DFT results

With TASK, we obtain for a Ge vacancy near the interface of GeO2 on Ge(001) (2.1 Å into the Ge from interface 1, at a site bonded to 4 Ge) (remark: one site in one model; one charge is only metastable; the defect moves or rebonds away from this site; includes a wider rearrangement of the stack; not converged with the cell's size; the same calculation in HSE06 missed its lab check) a -2/-3 CTL with respect to the VBM of Ge of 1.39 eV.